Simulation summary

Crystal & Space group & System & Theory & Remark & Electronic DOS in a window of about ±0.4 eV centered on the Fermi energy [states/eV per atom] \\
\hline
MoRh$_2$ & Pnma, orthorhombic & - & hybrid DFT (HSE06) & - & 0.479 \\
Sc$_3$Pd$_2$Ge$_4$ & C2/m, monoclinic & As atom occupying a Ge lattice site (As$_{Ge}$) (9-fold site), substituted fraction x = 1/12 & optB86b-vdW & - & 0.383 \\
La3Cu & P4/mmm & - & vdW-DF3-opt2 & - & 1.236 \\
InAl$_5$P$_3$As$_3$ & P3m1, trigonal & neutral P vacancy (V$_{P}$) (site 2 of 3), 36-atom simulation cell & hybrid DFT (HSE06) & - & 0.158 \\
TaCu$_2$Al & P4mm, tetragonal & Cd atom occupying an Al lattice site (Cd$_{Al}$), substituted fraction x = 1/8 & DFT (r2SCAN) & - & 0.390 \\
Zr$_4$AlGe$_7$ & C2, monoclinic & - & DFT-PBEsol & doubtful: it relaxed to a cell whose proportions differ from the given one's by over 8% & 0.227 \\
SrAu$_2$ZnSn & I$\bar{4}$m2, tetragonal & neutral Sn vacancy (V$_{Sn}$), 25-atom simulation cell & DFT (r2SCAN) & - & 0.431 \\
AgInGa2 & P4/mmm & neutral Ag-on-In antisite, 32-atom cell & vdW-DF3-opt1 & - & 0.383 \\